First-principles data

Q: What does r2SCAN+rVV10 give for monoclinic SnHgAg$_2$Te$_2$S$_2$ (space group C2)?
A: The net magnetic moment μ is 0.00 Bohr magnetons per atom.

Task: estimate the r2SCAN+rVV10 result for cubic indium monobismuthide (InBi) (space group F$\bar{4}$3m).
Answer: net magnetic moment μ 0.00 Bohr magnetons per atom

Task: estimate the r2SCAN meta-GGA result for tetragonal Rh$_2$MnSc (space group P4/mmm).
Answer: net magnetic moment μ 1.12 Bohr magnetons per atom

Q: What does HSE06 hybrid DFT give for cubic CrCu$_6$O$_8$ (space group Fm$\bar{3}$m)?
A: The net magnetic moment μ is 0.00 Bohr magnetons per atom.

Task: estimate the HSE06 hybrid DFT result for monoclinic CdCu$_2$GeTe$_3$S (space group Cm).
Answer: net magnetic moment μ 0.00 Bohr magnetons per atom

Task: estimate the HSE06 hybrid DFT result for half-Heusler SnPtTi (space group F$\bar{4}$3m).
Answer: net magnetic moment μ 0.00 Bohr magnetons per atom

Q: What does r2SCAN+rVV10 give for 1T-germanium(IV) sulfide?
A: The net magnetic moment μ is 0.00 Bohr magnetons per atom.

Q: What does r2SCAN meta-GGA give for Heusler TiCo$_2$Si?
A: The net magnetic moment μ is 0.50 Bohr magnetons per atom.
Measurements on it find a saturation moment per atom of 0.49 μB (L2_1).

Task: estimate the r2SCAN meta-GGA result for cubic Co$_{20}$V$_3$B$_6$ (space group Fm$\bar{3}$m).
Answer: net magnetic moment μ 0.74 Bohr magnetons per atom

Task: estimate the r2SCAN meta-GGA result for hexagonal elemental phosphorus (P) (space group P6$_3$/mmc).
Answer: net magnetic moment μ 0.00 Bohr magnetons per atom

Task: estimate the r2SCAN meta-GGA result for hexagonal Al$_3$FeNb$_2$ (space group P6$_3$/mmc).
Answer: net magnetic moment μ 0.00 Bohr magnetons per atom

Q: What does r2SCAN+rVV10 give for Rb2Pb2S3 (space group I213)?
A: The net magnetic moment μ is 0.00 Bohr magnetons per atom.